Within r2SCAN, Mn3GaN in Pm-3m is found to have a magnetization allowing for noncollinear spins of 0.00 T and an energy gain of the most stable spin configuration, collinear or otherwise, over ferromagnetic alignment of 181 meV per magnetic atom.